First-principles data

According to r2SCAN+rVV10, the band of the Si-O stretch of OH bonded to Hf and Si (one mode per cell) at the reacting site before the step O-HfCl3* + MeOH → O-HfCl2(OMe)* + HCl (earlier: HfCl4 binds at O-H and loses Cl as HCl) on α-cristobalite SiO2(101) with 4.9 single silanols per nm² (1.6 nm² cell) (remark: not checked against measurements; less sure, as it couples to atoms that were held) has an infrared intensity (per cell, field normal to the surface) of 49 km/mol.

At the r2SCAN+rVV10 level, the band of the skeletal bend at C bonded to three C and Ru (mixed with the rock of CH3 bonded to C; the highest in wavenumber of 3 such; one mode per cell) at the reacting site after the step Ru(dmbd)(CO)3 → Ru(dmbd)(CO)2* + CO* (dmbd = 2,3-dimethylbutadiene) on pristine Mo(110) slab (1.1 nm² cell) (remark: not checked against measurements; the product may have lower forms) shows an infrared intensity (per cell, field normal to the surface) of 0.1 km/mol.

According to r2SCAN+rVV10, the band of the Ge-H stretch of GeH bonded to four Ge (one mode per cell) at the reacting site after the step GeH3* → GeH* + H2(g) (at two bonded surface atoms (Ge-GeH3 and Ge-H)) on H-terminated Ge(110) (apart from the reaction site) (1.4 nm² cell) (remark: not checked against measurements; the product may have lower forms) has an infrared intensity (per cell, field normal to the surface) of 5.9 km/mol.

According to rev-vdW-DF2, the band of the O-H stretch of hydrogen-bonded OH bonded to Sn (one mode per cell) at the reacting site after the step O-SnMe3* + H2O → O-SnMe2(OH)* + CH4 (earlier: SnMe4 binds at O-H and loses Me as CH4) on a-InGaZnO4 with 6.9 surface OH sites per nm² (1.2 nm² cell) (remark: not checked against measurements; one small patch, and a learned potential made the glass; the product may have lower forms) has an infrared intensity (per cell, field normal to the surface) of 12 km/mol.